formula	space group	theory	result
PtPdLi2H2	Pmmm	DFT (PBEsol)	ρ_ph(300 K) along the highest-conductivity axis, with SOC 2.48 μΩ-cm; resistivity anisotropy ρ_max/ρ_min with SOC 2.28; phonon contribution to the resistivity at 77 K (Ziman formula, spin-orbit effects included) 0.49 μΩ-cm; temperature coefficient of the phonon-limited resistivity at 300 K with spin-orbit coupling 0.504 % per K; Drude relaxation time at 300 K with spin-orbit coupling 24.2 fs; PBEsol+SOC intraband plasma frequency 7.30 eV
CsCl-type OsTi	-	DFT (PBEsol)	ρ_ph(300 K) along the highest-conductivity axis, with SOC 4.64 μΩ-cm; resistivity anisotropy ρ_max/ρ_min with SOC 1; phonon contribution to the resistivity at 77 K (Ziman formula, spin-orbit effects included) 0.43 μΩ-cm; temperature coefficient of the phonon-limited resistivity at 300 K with spin-orbit coupling 0.4 % per K; Drude relaxation time at 300 K with spin-orbit coupling 57.0 fs; PBEsol+SOC intraband plasma frequency 4.30 eV
AlIr2Mg	Fm-3m	DFT (PBEsol)	ρ_ph(300 K) along the highest-conductivity axis, with SOC 3.92 μΩ-cm; resistivity anisotropy ρ_max/ρ_min with SOC 1; phonon contribution to the resistivity at 77 K (Ziman formula, spin-orbit effects included) 0.64 μΩ-cm; temperature coefficient of the phonon-limited resistivity at 300 K with spin-orbit coupling 0.367 % per K; Drude relaxation time at 300 K with spin-orbit coupling 29.6 fs; PBEsol+SOC intraband plasma frequency 6.49 eV
IrLi	R3m	DFT (PBEsol)	ρ_ph(300 K) along the highest-conductivity axis, with SOC 10.71 μΩ-cm; resistivity anisotropy ρ_max/ρ_min with SOC 349.51; phonon contribution to the resistivity at 77 K (Ziman formula, spin-orbit effects included) 2.70 μΩ-cm; temperature coefficient of the phonon-limited resistivity at 300 K with spin-orbit coupling 0.358 % per K; Drude relaxation time at 300 K with spin-orbit coupling 10.3 fs; PBEsol+SOC intraband plasma frequency 5.45 eV
IrTcHf2	Fm-3m	DFT (PBEsol)	ρ_ph(300 K) along the highest-conductivity axis, with SOC 8.49 μΩ-cm; resistivity anisotropy ρ_max/ρ_min with SOC 1; phonon contribution to the resistivity at 77 K (Ziman formula, spin-orbit effects included) 1.18 μΩ-cm; temperature coefficient of the phonon-limited resistivity at 300 K with spin-orbit coupling 0.368 % per K; Drude relaxation time at 300 K with spin-orbit coupling 54.7 fs; PBEsol+SOC intraband plasma frequency 3.25 eV
TcTa	Pm-3m	DFT (PBEsol)	ρ_ph(300 K) along the highest-conductivity axis, with SOC 3.92 μΩ-cm; resistivity anisotropy ρ_max/ρ_min with SOC 1; phonon contribution to the resistivity at 77 K (Ziman formula, spin-orbit effects included) 0.48 μΩ-cm; temperature coefficient of the phonon-limited resistivity at 300 K with spin-orbit coupling 0.38 % per K; Drude relaxation time at 300 K with spin-orbit coupling 41.6 fs; PBEsol+SOC intraband plasma frequency 5.48 eV
PdBi2	I4/mmm	DFT (PBEsol)	ρ_ph(300 K) along the highest-conductivity axis, with SOC 52.37 μΩ-cm; resistivity anisotropy ρ_max/ρ_min with SOC 1.41; phonon contribution to the resistivity at 77 K (Ziman formula, spin-orbit effects included) 13.73 μΩ-cm; temperature coefficient of the phonon-limited resistivity at 300 K with spin-orbit coupling 0.337 % per K; Drude relaxation time at 300 K with spin-orbit coupling 3.3 fs; PBEsol+SOC intraband plasma frequency 5.03 eV
InPtNiSb	P3m1	DFT (PBEsol)	ρ_ph(300 K) along the highest-conductivity axis, with SOC 6.71 μΩ-cm; resistivity anisotropy ρ_max/ρ_min with SOC 3.26; phonon contribution to the resistivity at 77 K (Ziman formula, spin-orbit effects included) 1.63 μΩ-cm; temperature coefficient of the phonon-limited resistivity at 300 K with spin-orbit coupling 0.351 % per K; Drude relaxation time at 300 K with spin-orbit coupling 14.6 fs; PBEsol+SOC intraband plasma frequency 6.20 eV
KWO3	Pm-3m	DFT (PBEsol)	ρ_ph(300 K) along the highest-conductivity axis, with SOC 6.49 μΩ-cm; resistivity anisotropy ρ_max/ρ_min with SOC 1; electrical resistivity of a square nanowire 8 nm wide at 300 K (with SOC) 16.4 μΩ-cm
Rh2ScLu	Fm-3m	DFT (PBEsol)	ρ_ph(300 K) along the highest-conductivity axis, with SOC 4.01 μΩ-cm; resistivity anisotropy ρ_max/ρ_min with SOC 1; phonon contribution to the resistivity at 77 K (Ziman formula, spin-orbit effects included) 0.69 μΩ-cm; temperature coefficient of the phonon-limited resistivity at 300 K with spin-orbit coupling 0.358 % per K; Drude relaxation time at 300 K with spin-orbit coupling 57.9 fs; PBEsol+SOC intraband plasma frequency 4.59 eV